Simulation summary

We ran DFT-r2SCAN on a randomly substituted solid solution of Ca$_{3}$Ge$_{0.619}$Sn$_{0.381}$O (space group Pm-3m) and found that its heat of formation is -1.76 eV/atom. When the (100) surface of MnNi6Ge (space group P4/mmm) (ending in NiGe over 2 Ni and, on the other side, ending in 2 Ni over MnNi) is calculated with DFT-r2SCAN, the average surface energy is 2.14 J m-2 and the mean tensile surface stress τ (in-plane average) is 1.9 N/m. We ran DFT-r2SCAN on Zr$_{5}$Ga$_{2}$C$_{3}$ (0001) (space group R-3m) (outermost layer Ga, subsurface Zr and C) and found that its vacuum work function is 4.48 eV. We ran r2SCAN with HSE06 band edges on Mn$_{\mathrm{Rh}}$ in ZnRh$_{2}$Se$_{4}$ (space group Fd-3m) and found that its charge-state transition level (1+/0) referenced to the VBM is 0.58 eV and its charge-state transition level (1+/0) under the CBM is 0.75 eV. When the (001) surface of MgNi2Sn2 (space group Pmmn) (ending in half a plane of Ni over MgSn) is calculated with DFT-r2SCAN, the vacuum work function is 3.91 eV. We ran r2SCAN with HSE06 band edges on interstitial H in Pb2(BO3)Br (space group P321) and found that its zero-phonon line for hole capture in charge state -1 is 2.25 eV and its Franck–Condon relaxation energy on hole trapping by the -1 charge state is 1.78 eV. We ran r2SCAN with HSE06 band edges on Va$_{\mathrm{F}}$ in lithium hexafluorohafnate (space group P-31m) (under the most favorable growth conditions for the defect) (remark: further charges may be stable) and found that its ΔE$_{f}$(q = +1) with the Fermi energy at the VBM is -5.63 eV, its ΔE$_{f}$(q = 0) with the Fermi energy at the VBM is 1.94 eV and its ΔE$_{f}$(q = -1) with the Fermi energy at the VBM is 10.78 eV. We ran DFT-r2SCAN on Va$_{\mathrm{O}}$ (q = 0) in dicalcium ruthenate (space group Pbca) (Wyckoff position 8c at (0.19, 0.2, 0.53), O-rich limit) and found that its E$_{f}$ (unrelaxed) is 4.42 eV and its change in total magnetization is 0.0 μ_B. We ran DFT-r2SCAN on NaGaCr$_{2}$O$_{8}$ (0 0 1) (space group C2/m) (outermost layer half a layer of Na, subsurface O) and found that its E$_{surf}$ is 0.34 J m-2. When the (100) surface of ZrTeSeS (space group P21/m) (ending in Se over S) is calculated with r2SCAN+rVV10, the E$_{surf}$ is 0.32 J m-2. We ran r2SCAN on a learned potential's paths on migration of the Ca vacancy in triclinic CaSi$_{2}$O$_{5}$ (ion charge: 2, path: the easiest) and found that its activation barrier for hopping is 3.18 eV. We ran r2SCAN with HSE06 band edges on S$_{\mathrm{O}}$ in YScO$_{2}$(O$_{2}$) (space group Cm) (2a position, fractional coordinates 0.78, 0, 0.66, equilibrated with the crystal's decomposition phases) and found that its ΔE$_{f}$(q = +4) with the Fermi energy at the VBM is 2.78 eV, its ΔE$_{f}$(q = +3) with the Fermi energy at the VBM is 3.86 eV, its ΔE$_{f}$(q = +1) with the Fermi energy at the VBM is 7.96 eV and its ΔE$_{f}$(q = 0) with the Fermi energy at the VBM is 9.23 eV. When Ba$_{\mathrm{In}}$ in zincblende indium phosphide is calculated with r2SCAN+rVV10 with HSE06 band edges, the number of unpaired spins in charge state +1 is 0.00, the number of unpaired spins in charge state 0 is 1 and the number of unpaired spins in charge state -1 is 0.00. We ran DFT-HSE06 on O vacancy in Ba2CaC6O6N6 (space group R-3) (remark: further charges may be stable) and found that its charge-state transition level (2+/1+) referenced to the VBM is 0.82 eV, its charge-state transition level (2+/1+) under the CBM is 5.21 eV, its charge-state transition level (1+/0) referenced to the VBM is 2.25 eV, its charge-state transition level (1+/0) under the CBM is 3.78 eV, its charge-state transition level (0/1−) referenced to the VBM is 5.49 eV and its charge-state transition level (0/1−) under the CBM is 0.54 eV. We ran r2SCAN with HSE06 band edges on O vacancy in SrY2O4 (space group Fd-3m) (remark: further charges may be stable) and found that its emission FWHM at room temperature for electron capture in charge state +2 is 0.55 eV. We ran r2SCAN with HSE06 band edges on N on O's site in tetragonal BaTiO3 (space group P4mm) (site 2c at 0.5 0 0.52) (remark: By its imaginary polar vibration the perfect crystal would distort at 0 K, and these numbers are for the undistorted form) and found that its emission FWHM at room temperature for electron capture in charge state 0 is 0.64 eV.